Fe<sub>5</sub>Li (P4/mmm) by GGA-PBEsol (remark: doubtful; without LO-TO splitting) => highest zone-center phonon frequency 405 cm-1
Y<sub>6</sub>SbO<sub>12</sub> (R-3) by DFT-LDA => volume 13.1 Å³/atom
CaYIr<sub>2</sub> (P4/mmm) by PET-OMat-S (machine-learned potential) => bulk modulus 96 GPa
molybdenum mononitride (P6<sub>3</sub>/mmc), +0.5% uniaxial strain along [0001] by MACE-MPA-0 (machine-learned potential) => lowest optical phonon at the zone centre (negative if imaginary) 103.8 cm⁻¹
RbKLi<sub>2</sub>Se<sub>2</sub> (P4mm), +3% biaxial strain in the (110) plane, other dimensions held by DD-RSH-CAM => calculated smallest direct gap 4.141 eV
CoTiO3 (R-3) by DFT-LDA => net magnetic moment 0.60 μB/atom
calcium nickel nitride (P4<sub>2</sub>/mmc) by r²SCAN => formation energy -0.78 eV/atom
LaRu<sub>2</sub>Al<sub>2</sub> (I4/mmm) by HSE => formation energy -0.62 eV/atom
AgCaYF<sub>6</sub> (P3) by HISS (remark: doubtful) => hole mass (harmonic mean over directions) 6.245 m_e
Sc2VZn (P4/mmm), on the lattice of Sc2NbZn by GGA-PBEsol => density of states within about 0.2 eV of the Fermi level 1.213 states/eV per atom
chalcopyrite copper gallium telluride (I-42d), +1% uniaxial strain along [100] by optB88-vdW+U => calculated smallest direct gap 0.541 eV; vs measured: CuGaTe2 (I-42d): band gap = 1.24 eV (300 K, p-type)
GeNb3C3Sn (Pmm2), +1.5% biaxial strain in the (001) plane, other dimensions held by HSE12s => density of states within about 0.2 eV of the Fermi level 0.381 states/eV per atom